Computed values

formula & system & method & remark & shift in C 1s binding energy from C bonded to 3 H and N in gas-phase Zr(NMe2)4 (mean over 8 atoms) [eV] & initial-state part of the C 1s shift (relative to C bonded to 3 H and N in gaseous Zr(NMe2)4, a mean over 8 such atoms) [eV] & C 1s CLS, final-state part, vs. C bonded to 3 H and N in Zr(NMe2)4(g), 8-atom average of such atoms [eV] \\
\hline
α-cristobalite SiO2(101) with 4.9 F per nm² & C atom (bonded to 3 H and N; one of 8 alike) of intact adsorbed Zr(NMe2)4, coverage 0.61 per nm² & r2SCAN ΔSCF on r2SCAN+rVV10 geometries & not checked against measurements; at best metastable, as a reacted form is lower & 0.52 & 1.02 & -0.50 \\